Calculated properties

PBEsol gives In2Bi3Sb (space group P-6m2) (remark: doubtful: the cell and its end members may not have kept one structure) an energy of mixing ΔE_mix (reference states: InBi2 and InSb2, both in space group P6/mmm) of 3.077 meV atom⁻¹.